Calculated properties

We ran ωB97X-D3(BJ) on gaseous Zn(OH)(iPr-amd)⁺ (doublet, cation of: (N,N'-diisopropylacetamidinato)(hydroxo)zinc) and found that its net atomic charge of zinc in the Hirshfeld scheme is 0.61 e, its Hirshfeld charge of the hydroxo ligand is -0.28 e, its Hirshfeld charge on the N,N'-diisopropylacetamidinato ligand is 0.68 e, its Hirshfeld spin density on Zn is 0.01, its unpaired spin population on the hydroxyl ligand from Hirshfeld analysis is 0.00 and its Hirshfeld spin population on the N,N'-diisopropylacetamidinato ligand is 0.99. When gaseous ZnMe(NSi2H6)⁺ (doublet, cation of: (disilylamido)(methyl)zinc) is calculated with ωB97X-D3(BJ), the net atomic charge of zinc in the Hirshfeld scheme is 0.64 e, the Hirshfeld charge on the CH₃ ligand is -0.09 e, the Hirshfeld charge on the disilylamido ligand is 0.45 e, the Hirshfeld spin density on Zn is 0.04, the net Hirshfeld spin population (α − β) on Me is -0.01 and the Hirshfeld spin population on the disilylamido ligand is 0.97. We ran ωB97X-D3(BJ) on gaseous Zn(Me-amd)2 (name: bis(N,N'-dimethylacetamidinato)zinc) and found that its net atomic charge of zinc in the Hirshfeld scheme is 0.51 e and its Hirshfeld charge on each N,N'-dimethylacetamidinato ligand is -0.26 e. When gaseous ZnBrI⁻ (doublet, anion of: bromoiodozinc) is calculated with ωB97X-D3(BJ), the net atomic charge of zinc in the Hirshfeld scheme is 0.02 e, the net atomic charge of bromine in the Hirshfeld scheme is -0.51 e, the net atomic charge of iodine in the Hirshfeld scheme is -0.51 e, the Hirshfeld spin density on Zn is 0.74, the Hirshfeld spin density on Br is 0.12 and the Hirshfeld spin density on I is 0.15. When gaseous ZnCl2(SMe2) (name: dichloro(dimethyl sulfide)zinc) is calculated with ωB97X-D3(BJ), the net atomic charge of zinc in the Hirshfeld scheme is 0.44 e, the Hirshfeld partial charge on each chlorine atom is -0.34 e and the Hirshfeld charge on the dimethyl sulfide ligand is 0.25 e. We ran ωB97X-D3(BJ) on gaseous ZnCl(OSiH3)⁻ (doublet, anion of: chloro(siloxo)zinc) and found that its net atomic charge of zinc in the Hirshfeld scheme is 0.10 e, its net atomic charge of chlorine in the Hirshfeld scheme is -0.49 e, its Hirshfeld charge on the siloxo ligand is -0.62 e, its Hirshfeld spin density on Zn is 0.83, its Hirshfeld spin density on Cl is 0.09 and its Hirshfeld spin population on the siloxo ligand is 0.08. We ran ωB97X-D3(BJ) on gaseous ZnH(SH) (name: hydrido(sulfanyl)zinc) and found that its net atomic charge of zinc in the Hirshfeld scheme is 0.41 e, its charge from Hirshfeld population analysis on the lone H bound to the central Zn is -0.15 e and its net Hirshfeld charge on the hydrosulfide ligand is -0.25 e. When gaseous ZnH(NEtMe)⁺ (doublet, cation of: (ethylmethylamido)hydridozinc) is calculated with ωB97X-D3(BJ), the net atomic charge of zinc in the Hirshfeld scheme is 0.59 e, the charge from Hirshfeld population analysis on the lone H bound to the central Zn is -0.09 e, the Hirshfeld charge of the ethylmethylamido group is 0.50 e, the Hirshfeld spin density on Zn is 0.04, the Hirshfeld spin population of the monatomic H ligand on the central Zn is -0.01 and the Hirshfeld spin population of the ethylmethylamido group is 0.96. We ran ωB97X-D3(BJ) on gaseous Zn(SiMe3)⁻ (singlet, anion of: (trimethylsilyl)zinc) and found that its net atomic charge of zinc in the Hirshfeld scheme is -0.44 e and its Hirshfeld charge on the trimethylsilyl ligand is -0.56 e. We ran ωB97X-D3(BJ) on gaseous ZnEt2(OMe2)⁺ (doublet, cation of: (dimethyl ether)diethylzinc) and found that its net atomic charge of zinc in the Hirshfeld scheme is 0.54 e, its least positive Hirshfeld charge on one ethyl ligand is -0.04 e, its most positive Hirshfeld charge on one ethyl ligand is 0.18 e, its Hirshfeld charge on the dimethyl ether ligand is 0.31 e, its Hirshfeld spin density on Zn is 0.11 and its lowest Hirshfeld spin population on one ethyl ligand is 0.22. When gaseous ZnCl2(NCMe)⁻ (doublet, in loosely held pieces, anion of: (acetonitrile)dichlorozinc) is calculated with ωB97X-D3(BJ), the net atomic charge of zinc in the Hirshfeld scheme is 0.06 e, the Hirshfeld partial charge on each chlorine atom is -0.46 e, the Hirshfeld spin density on Zn is 0.81 and the spin population (Hirshfeld) of each chlorine atom is 0.10. We ran ωB97X-D3(BJ) on gaseous ZnMeF⁺ (doublet, cation of: fluoro(methyl)zinc) and found that its net atomic charge of zinc in the Hirshfeld scheme is 0.89 e, its Hirshfeld charge on the CH₃ ligand is 0.39 e, its net atomic charge of fluorine in the Hirshfeld scheme is -0.28 e, its Hirshfeld spin density on Zn is 0.24, its net Hirshfeld spin population (α − β) on Me is 0.72 and its Hirshfeld spin density on F is 0.05. We ran ωB97X-D3(BJ) on gaseous ZnH(NEt2)⁻ (doublet, anion of: (diethylamido)hydridozinc) (remark: the ion is at best metastable) and found that its net atomic charge of zinc in the Hirshfeld scheme is -0.11 e, its charge from Hirshfeld population analysis on the lone H bound to the central Zn is -0.26 e, its Hirshfeld partial charge on the diethylamino group is -0.63 e, its Hirshfeld spin density on Zn is 0.73, its Hirshfeld spin population of the monatomic H ligand on the central Zn is 0.09 and its Hirshfeld spin population of the diethylamido group is 0.18. We ran ωB97X-D3(BJ) on gaseous Zn(iBu)⁻ (singlet, anion of: isobutylzinc) and found that its net atomic charge of zinc in the Hirshfeld scheme is -0.44 e and its Hirshfeld charge on the isobutyl ligand is -0.56 e. When gaseous ZnCl(dmp)⁺ (doublet, cation of: chloro(3-dimethylaminopropyl)zinc) is calculated with ωB97X-D3(BJ), the net atomic charge of zinc in the Hirshfeld scheme is 0.56 e, the net atomic charge of chlorine in the Hirshfeld scheme is -0.23 e, the Hirshfeld charge on the 3-dimethylaminopropyl ligand is 0.67 e, the Hirshfeld spin density on Zn is 0.12, the Hirshfeld spin density on Cl is 0.05 and the Hirshfeld spin population on the 3-dimethylaminopropyl ligand is 0.83. When gaseous ZnH(OiPr) (name: hydrido(isopropoxo)zinc) is calculated with ωB97X-D3(BJ), the net atomic charge of zinc in the Hirshfeld scheme is 0.47 e, the charge from Hirshfeld population analysis on the lone H bound to the central Zn is -0.15 e and the OiPr Hirshfeld charge is -0.32 e. When gaseous Zn(OSiMe3) (name: (trimethylsiloxo)zinc) is calculated with ωB97X-D3(BJ), the net atomic charge of zinc in the Hirshfeld scheme is 0.38 e, the Hirshfeld charge on the trimethylsiloxo ligand is -0.38 e, the Hirshfeld spin density on Zn is 0.89 and the Hirshfeld spin population on the trimethylsiloxo ligand is 0.11. When gaseous ZnEt(SMe)⁻ (doublet, anion of: ethyl(methanethiolato)zinc) is calculated with ωB97X-D3(BJ), the net atomic charge of zinc in the Hirshfeld scheme is -0.06 e, the Hirshfeld charge on the ethyl group is -0.43 e, the Hirshfeld charge on the methanethiolato ligand is -0.52 e, the Hirshfeld spin density on Zn is 0.76, the Hirshfeld spin on the Et ligand is 0.14 and the Hirshfeld spin population on the methanethiolato ligand is 0.10. We ran ωB97X-D3(BJ) on gaseous ZnEt2(py) (name: diethyl(pyridine)zinc) and found that its net atomic charge of zinc in the Hirshfeld scheme is 0.41 e, its stockholder (Hirshfeld) charge on each ethyl ligand is -0.30 e and its Hirshfeld charge on the pyridine ligand is 0.18 e. When gaseous Zn(EtCp)⁺ (singlet, cation of: (ethylcyclopentadienyl)zinc) is calculated with ωB97X-D3(BJ), the net atomic charge of zinc in the Hirshfeld scheme is 0.81 e and the Hirshfeld charge of the ethylcyclopentadienyl group is 0.19 e. We ran ωB97X-D3(BJ) on gaseous ZnEt2(SMe2) (name: (dimethyl sulfide)diethylzinc) and found that its net atomic charge of zinc in the Hirshfeld scheme is 0.40 e, its stockholder (Hirshfeld) charge on each ethyl ligand is -0.28 e and its Hirshfeld charge on the dimethyl sulfide ligand is 0.16 e. We ran ωB97X-D3(BJ) on gaseous Zn(OH) (name: hydroxozinc) and found that its net atomic charge of zinc in the Hirshfeld scheme is 0.33 e, its Hirshfeld charge of the hydroxo ligand is -0.33 e, its Hirshfeld spin density on Zn is 0.86 and its unpaired spin population on the hydroxyl ligand from Hirshfeld analysis is 0.14. When gaseous Zn(SiCl3)Cl⁺ (doublet, cation of: chloro(trichlorosilyl)zinc) is calculated with ωB97X-D3(BJ), the net atomic charge of zinc in the Hirshfeld scheme is 0.61 e, the Hirshfeld charge on the trichlorosilyl ligand is 0.55 e, the charge from Hirshfeld population analysis on the lone Cl bound to the central Zn is -0.16 e, the Hirshfeld spin density on Zn is 0.30, the Hirshfeld spin population on the trichlorosilyl ligand is 0.62 and the Hirshfeld spin population of the monatomic Cl ligand on the central Zn is 0.08. We ran ωB97X-D3(BJ) on gaseous ZnMe(SH)⁺ (doublet, cation of: methyl(sulfanyl)zinc) and found that its net atomic charge of zinc in the Hirshfeld scheme is 0.61 e, its Hirshfeld charge on the CH₃ ligand is -0.05 e, its net Hirshfeld charge on the hydrosulfide ligand is 0.43 e, its Hirshfeld spin density on Zn is 0.04, its net Hirshfeld spin population (α − β) on Me is -0.01 and its Hirshfeld spin population on the sulfanyl ligand is 0.97.